Calculated properties

Compound; Case; Method; Remark; Result
clean, flat (010) facet of CrB-structured ZrAl with Zr termination; surface termination: first layer 0.96 Å above second layer ((Al)), primitive in-plane cell; LAK + Boltzmann transport; the same calculation in r2SCAN missed its lab check on pure metals; "fraction of drift momentum lost in surface scattering, 1 - p (0 if specular) 0.091; direction-averaged (ρ − ρ_bulk)·d per surface of a thick film 1.83 μΩ cm nm; thickness-normalized surface resistivity contribution, Δρ·t per surface, thick film, [100] current direction 0.31 μΩ cm nm; thickness-normalized surface resistivity contribution, Δρ·t per surface, thick film, [001] current direction 3.36 μΩ cm nm; 1 - p, unrelaxed (0 for a specular surface) 0.083; slope of film resistivity versus inverse thickness per surface, thick-film limit, if surface scattering were fully diffuse 20.25 μΩ cm nm"
O interstitial in 4:1:1 (In:Ga:Zn) amorphous In-Ga-Zn oxide; at a site where it rests at charge 0 as a peroxide ion, with O bonded to Zn at 2.08 Å, In at 2.16 Å, and O bonded to In at 2.18 Å, In at 2.31 Å, Zn at 2.36 Å; HSE06 hybrid DFT; "a learned potential made the glass; not checked against measurements, and a related check on crystals missed; a single hole may be bound too weakly; one site in one model"; "acceptor level (-/0) below Ec 0.05 eV; double acceptor level (2-/-) below Ec 0.90 eV; acceptor ionization energy (-/0) 2.16 eV; double acceptor level (2-/-) above Ev 1.30 eV"